{"formula": "chalcopyrite copper aluminum disulfide", "sg": "I-42d", "xc": "PET-OMAD-S (machine-learned potential)", "arithmetic mean of the Voigt and Reuss shear moduli [GPa]": 32.93, "modulus of elasticity (Hill average) [GPa]": 87.77, "elastic tensor component C11 [GPa]": 113.2, "elastic tensor component C12 [GPa]": 73.29, "elastic tensor component C13 [GPa]": 74.69, "elastic tensor component C33 [GPa]": 114.9}
{"formula": "GaZr₄Si", "sg": "I422", "case": "pressure: 6 GPa", "xc": "PET-OMAD-S (machine-learned potential)", "volume per atom [Å³/atom]": 18.3}
{"formula": "BiGaSe", "sg": "R-3m", "xc": "r2SCAN+rVV10", "volume per atom [Å³/atom]": 25.6}
{"formula": "Hg2Zn3Se3Te2", "sg": "Cm", "xc": "Stillinger-Weber (force field)", "B_0 [GPa]": 62}
{"formula": "Nb2Ru3Sn2", "sg": "R3m", "case": "+1.5% shear strain between [1-100] and [11-20]", "xc": "PET-OMAD-S (machine-learned potential)", "total energy per atom referenced to zero strain [meV atom⁻¹]": 1.001, "stress in shear [GPa]": 1.220}
{"formula": "Ga₃Ba₃Si₂SbO₁₄", "sg": "P321", "xc": "DFT (PBEsol)", "E_form [eV atom⁻¹]": -2.56}
{"formula": "ZrPbSe₃", "sg": "Amm2", "xc": "hybrid DFT (HSE06)", "calculated minimum vertical band gap [eV]": 1.591}
{"formula": "GaHf₂N", "sg": "P6₃/mmc", "xc": "DFT (PBEsol)", "B_0 [GPa]": 172}
{"formula": "Ti₃Nb₂ZrGe₂Si", "sg": "Amm2", "case": "-2.4% equibiaxial strain in (010)", "xc": "rMS-RPBEl", "electronic density of states near the Fermi level (within about 0.2 eV) [states/eV per atom]": 0.358}
{"formula": "RuMn", "sg": "Pm-3m", "xc": "HSE12", "remark": "doubtful", "electronic density of states near the Fermi level (within about 0.2 eV) [states/eV per atom]": 0.351, "spin polarization around the Fermi energy [%]": 35.09, "largest on-site spin moment [μB]": 3.964}
{"formula": "TaNi5", "sg": "F-43m", "xc": "SevenNet-l3i5 (machine-learned potential)", "volume per atom [Å³/atom]": 11.8}
{"formula": "NaRhF6", "sg": "R-3", "case": "+0.5% biaxial strain in the (0001) plane", "xc": "DFT (r2SCAN)", "remark": "doubtful: the cell may not be fully relaxed", "volume per atom [Å³/atom]": 13.8}
{"formula": "VSe", "sg": "P63/mmc", "xc": "DFT (r2SCAN)", "remark": "not the ground state", "spin polarization around the Fermi energy [%]": 36.02, "largest on-site spin moment [μB]": 2.716}
{"formula": "Bi₂BaO₆", "sg": "C2/c", "xc": "SevenNet-0 (machine-learned potential)", "arithmetic mean of the Voigt and Reuss shear moduli [GPa]": 18.28, "modulus of elasticity (Hill average) [GPa]": 50.58, "Poisson's ratio ν_H in the Hill approximation": 0.383, "polycrystalline longitudinal elastic wave velocity v_l [km/s]": 3.809, "aggregate shear-wave velocity V_S [km/s]": 1.657, "Debye temperature from elastic constants [K]": 212.4}
{"formula": "PbGe₂SeTe₂", "sg": "Cm", "xc": "DFT (r2SCAN)", "E_form [eV atom⁻¹]": -0.23}
{"formula": "Ge (germanium)", "sg": "C2/m", "xc": "GFN1-xTB (tight binding)", "lowest zone-center optical phonon frequency (negative if imaginary) [cm⁻¹]": 46.48}
{"formula": "Pd₄Pt₄Fe", "sg": "I4/mmm", "xc": "PET-OMat-S (machine-learned potential)", "volume per atom [Å³/atom]": 15.0}
{"formula": "CrMo₂W₂N₅", "sg": "P3m1", "case": "pressure: 15 GPa", "xc": "DFT (r2SCAN)", "electronic density of states near the Fermi level (within about 0.4 eV) [states/eV per atom]": 0.610}
{"formula": "Ni5Si", "sg": "P-62m", "case": "+1.5% uniaxial strain along [11-20]", "xc": "DFT (r2SCAN)", "electronic density of states near the Fermi level (within about 0.2 eV) [states/eV per atom]": 1.206, "total energy per atom referenced to zero strain [meV atom⁻¹]": 1.549, "axial stress under uniaxial loading (tensile positive) [GPa]": 3.228}
{"formula": "RuSi (ruthenium monosilicide)", "sg": "P4/nmm", "xc": "hybrid DFT (HSE06)", "remark": "doubtful: it includes the strain energy of another functional's geometry", "E_form [eV atom⁻¹]": -0.64, "measured": "RuSi (phase not stated): formation enthalpy = -84.5 kJ/mol, or -0.438 eV/atom (298 K)"}
{"formula": "CoFe₆Si₇", "sg": "P4/mmm", "xc": "PET-OMat-S (machine-learned potential)", "elastic tensor component C44 [GPa]": 112.1, "Poisson's ratio ν_H in the Hill approximation": 0.295, "polycrystalline longitudinal elastic wave velocity v_l [km/s]": 7.506, "aggregate shear-wave velocity V_S [km/s]": 4.046, "Debye temperature from elastic constants [K]": 613.8}
{"formula": "Sc₃LaAs₄Se₄", "sg": "Pm", "case": "+2.25% equibiaxial strain in (010)", "xc": "N12", "calculated E_gap [eV]": 0.00}
{"formula": "Mn₆ZrGe₆", "sg": "P6/mmm", "case": "magnetic moments in a 120° arrangement", "xc": "hybrid DFT (HSE06)", "remark": "doubtful", "energy relative to the ferromagnetically initialized state [meV per Mn atom]": 4.877}
{"formula": "Sn₂SrBa₃O₆", "sg": "P-3m1", "xc": "SevenNet-0 (machine-learned potential)", "volume per atom [Å³/atom]": 20.6}
{"formula": "Ga₃BNAs₃", "sg": "Cm", "xc": "PET-MAD-S 1.6 (machine-learned potential)", "volume per atom [Å³/atom]": 17.5}
{"formula": "PF3", "sg": "Ama2", "case": "+1.5% biaxial strain in the (100) plane", "xc": "HSE06+D3", "average electron effective mass [m_e]": 1.79}
{"formula": "CoFe₅Mn₂", "sg": "Imm2", "xc": "hybrid DFT (HSE06)", "remark": "doubtful: the cells may be in different spin or electronic states, so their differences needn't come from the stated change", "electronic density of states near the Fermi level (within about 0.2 eV) [states/eV per atom]": 0.512}
{"formula": "Au8In3Sn", "sg": "R3m", "xc": "PET-MAD-S 1.6 (machine-learned potential)", "lowest zone-center optical phonon frequency (negative if imaginary) [cm⁻¹]": -50.48}
{"formula": "H₄MnAs₃NS₆", "sg": "R3", "case": "+1.5% equibiaxial strain in (0001)", "xc": "hybrid DFT (HSE06)", "out-of-plane strain normal to (0001) [%]": -0.867}
{"formula": "MgB2O4", "sg": "I4/m", "xc": "hybrid DFT (HSE06)", "E_form [eV atom⁻¹]": -2.52}
{"formula": "hematite (iron(III) oxide)", "xc": "M06-SX", "magnetization M [μB/atom]": 2.00, "measured": "saturation moment per atom = 0.002 μB (α (hematite), in a saturating field, along perpendicular to [111], weak ferromagnetic moment of canted antiferromagnet)"}
{"formula": "K₂O (dipotassium oxide)", "case": "sheet, fixed Tl₂O cell", "xc": "CHGNet 0.3.0+D3(BJ) (machine-learned potential)", "lowest zone-center optical phonon frequency (negative if imaginary) [cm⁻¹]": 89.76}